DFT results

DFT-r2SCAN run on reduced-density amorphous InGaZnO4 (ρ = 5.24 g cm⁻³), Zn atom (bonded to 4 O; 3.96 Å from the defect) at an O vacancy holding one H (charge +1; as H on metal; the missing O was bonded to 2 Ga and 1 Zn; nearest metals Ga at 1.7 Å, Zn at 1.8 Å, Ga at 2.8 Å, Zn at 3.4 Å and Ga at 3.7 Å) (remark: not checked against measurements; a learned potential made the glass; the structure isn't a minimum in HSE06; includes a lasting rearrangement of the glass; without the cell's charged background, about 0.2 eV higher per unit of positive charge; with the core hole its sign may differ) finished: initial-state zinc 1s core-electron binding energy minus its mean value in the film without defects = 0.17 eV, Zn 1s binding energy shift in the initial-state approximation, relative to the same atom without the defect = 0.05 eV
transition-state theory on optB88-vdW//r2SCAN+rVV10 run on bare (0001) face of ruthenium, reaction benzotriazole → C6H4N3* + H* (by C-H scission), supercell area 1.01 nm², p_gas = 10 Pa (remark: r2SCAN+rVV10 missed its lab check on sticking probabilities; with estimated vibrations) finished: log10 of the surface reaction rate constant relative to the adsorbed state, k in s⁻¹, T = 250 °C = 5.8